First-principles data

Task: estimate the DFT-HSE06 result for NbWTiC$_{3}$ (Amm2).
Answer: density of states N(E) averaged over approximately E$_{F}$ ± 0.2 eV 0.436 states/eV per atom

Task: estimate the LDA (VWN) result for BaPtSn$_{3}$ (I4mm) (on the lattice of BaPtGe3).
Answer: density of states N(E) averaged over approximately E$_{F}$ ± 0.2 eV 0.286 states/eV per atom

Task: estimate the DFT-PBEsol result for TiAlC$_{2}$ (P4/mmm).
Answer: density of states N(E) averaged over approximately E$_{F}$ ± 0.2 eV 0.519 states/eV per atom, mean Fermi velocity ⟨v$_{F}$⟩ 4.313 10⁵ m/s, Voigt–Reuss–Hill shear modulus 111.2 GPa, Hill-averaged Young's modulus 286.5 GPa, elastic stiffness constant C$_{11}$ 393.5 GPa and elastic stiffness constant C$_{12}$ 173.4 GPa

Task: estimate the DFT-HSE06 result for Zn$_{2}$Si (Fm$\bar{3}$m) (+1% biaxial strain in the (001) plane).
Answer: density of states N(E) averaged over approximately E$_{F}$ ± 0.2 eV 0.168 states/eV per atom, mean Fermi velocity ⟨v$_{F}$⟩ 10.39 10⁵ m/s, elastic strain energy 1.478 meV per atom and ⟨σ$_{∥}$⟩ (tension positive) 1.157 GPa

Task: estimate the optB86b-vdW+SOC result for BaMn$_{2}$BiAs (I4mm) (remark: not the ground state).
Answer: density of states N(E) averaged over approximately E$_{F}$ ± 0.2 eV 0.680 states/eV per atom, highest spin moment of any atom 2.225 Bohr magnetons and maximum magnitude of the site-projected orbital moment 0.048 Bohr magnetons

Task: estimate the r2SCAN+rVV10 result for YGaGe$_{2}$ (P4/mmm).
Answer: density of states N(E) averaged over approximately E$_{F}$ ± 0.2 eV 0.343 states/eV per atom

Q: What does WC give for WCoPt (Imm2)?
A: The density of states N(E) averaged over approximately E$_{F}$ ± 0.2 eV is 0.784 states/eV per atom and the mean Fermi velocity ⟨v$_{F}$⟩ is 3.968 10⁵ m/s.

Q: What does BEEF-vdW give for In$_{5}$NAs$_{3}$Sb (R3m) (at 0.5 GPa)?
A: The density of states N(E) averaged over approximately E$_{F}$ ± 0.2 eV is 0.104 states/eV per atom.

Task: estimate the SG4 result for ZnYAl$_{4}$ (Immm).
Answer: density of states N(E) averaged over approximately E$_{F}$ ± 0.2 eV 0.346 states/eV per atom

Q: What does DFT-PBEsol give for Ni2GaGe (P63/mmc)?
A: The density of states N(E) averaged over approximately E$_{F}$ ± 0.2 eV is 0.318 states/eV per atom, the Voigt–Reuss–Hill shear modulus is 37.27 GPa, the Hill-averaged Young's modulus is 103.5 GPa, the elastic stiffness constant C$_{11}$ is 240.9 GPa, the elastic stiffness constant C$_{12}$ is 97.12 GPa and the elastic stiffness constant C$_{13}$ is 122.3 GPa.

Q: What does DFT-HSE06 give for TaRu5Si4 (P4/mmm) (-0.75% biaxial strain in the (110) plane)?
A: The density of states N(E) averaged over approximately E$_{F}$ ± 0.2 eV is 0.291 states/eV per atom and the ⟨σ$_{∥}$⟩ (tension positive) is -2.681 GPa.

Task: estimate the optB88-vdW result for CaRh$_{3}$SiGe (P$\bar{6}$m2) (remark: doubtful).
Answer: density of states N(E) averaged over approximately E$_{F}$ ± 0.2 eV 0.308 states/eV per atom

Task: estimate the r2SCAN+rVV10 result for ZrHf$_{2}$CN$_{2}$ (Imm2).
Answer: density of states N(E) averaged over approximately E$_{F}$ ± 0.2 eV 0.251 states/eV per atom

Task: estimate the rSCAN result for Ti$_{2}$Al (Immm).
Answer: density of states N(E) averaged over approximately E$_{F}$ ± 0.2 eV 0.676 states/eV per atom and mean Fermi velocity ⟨v$_{F}$⟩ 2.622 10⁵ m/s

Q: What does DFT-PBEsol give for Y$_{2}$Pt$_{6}$B (Fm$\bar{3}$m)?
A: The density of states N(E) averaged over approximately E$_{F}$ ± 0.2 eV is 0.638 states/eV per atom.

Task: estimate the DFT-PBEsol result for NbCuZn (Cmcm) (on the lattice of NbIrZn).
Answer: density of states N(E) averaged over approximately E$_{F}$ ± 0.2 eV 0.772 states/eV per atom, free-carrier plasma energy averaged over all directions 3.786 eV and direction-averaged ρλ 11.59 10⁻¹⁶ Ω m²

Task: estimate the r2SCAN+rVV10 result for WRuCoNi (Pmmm) (+1% biaxial strain in the (001) plane).
Answer: density of states N(E) averaged over approximately E$_{F}$ ± 0.2 eV 0.625 states/eV per atom, mean Fermi velocity ⟨v$_{F}$⟩ 3.581 10⁵ m/s, spin polarization around the Fermi energy 23.19 %, highest spin moment of any atom 1.227 Bohr magnetons, elastic strain energy 3.592 meV per atom and ⟨σ$_{∥}$⟩ (tension positive) 4.221 GPa

Q: What does DFT-HSE06 give for ZnInF6 (R-3) (+1.8% shear strain between [0001] and [1-100])?
A: The density of states N(E) averaged over approximately E$_{F}$ ± 0.2 eV is 0.365 states/eV per atom, the elastic strain energy is 0.417 meV per atom and the shear stress is 0.555 GPa.

Task: estimate the WC result for ZnCuAl (Ama2) (on the lattice of AuCuAl).
Answer: density of states N(E) averaged over approximately E$_{F}$ ± 0.2 eV 0.213 states/eV per atom

Task: estimate the HSE06+D3(BJ) result for TaZr$_{2}$S$_{5}$Se (P3m1) (on the lattice of TaMo2S5Se).
Answer: density of states N(E) averaged over approximately E$_{F}$ ± 0.2 eV 0.283 states/eV per atom

Task: estimate the SCAN result for Cu$_{4}$GaAl$_{3}$ (P4/mmm).
Answer: density of states N(E) averaged over approximately E$_{F}$ ± 0.2 eV 0.255 states/eV per atom

Task: estimate the DFT-PBEsol result for Co2AuSi2 (P4/mbm).
Answer: density of states N(E) averaged over approximately E$_{F}$ ± 0.2 eV 0.332 states/eV per atom, Voigt–Reuss–Hill shear modulus 71.84 GPa, Hill-averaged Young's modulus 194.2 GPa, elastic stiffness constant C$_{11}$ 335.0 GPa, elastic stiffness constant C$_{12}$ 178.7 GPa and elastic stiffness constant C$_{13}$ 131.9 GPa

Q: What does vdW-DF3-opt2 give for YPd2Al3 (P6/mmm)?
A: The density of states N(E) averaged over approximately E$_{F}$ ± 0.2 eV is 0.423 states/eV per atom.

Q: What does DFT-r2SCAN give for Ni$_{2}$AgAl$_{3}$ (P4/mmm)?
A: The density of states N(E) averaged over approximately E$_{F}$ ± 0.2 eV is 0.306 states/eV per atom, the free-carrier plasma energy averaged over all directions is 7.039 eV, the in-plane Drude plasma frequency is 7.053 eV, the Drude plasma frequency for light polarized along c is 7.011 eV, the direction-averaged ρλ is 9.146 10⁻¹⁶ Ω m² and the basal-plane resistivity scaling figure of merit (ρ$_{0λ}$) is 8.879 10⁻¹⁶ Ω m².